{"compound": "Ni7Zn3", "space_group": "C2/m", "method": "DFT-LDA", "total magnetic moment per atom [μ_B/atom]": 0.14}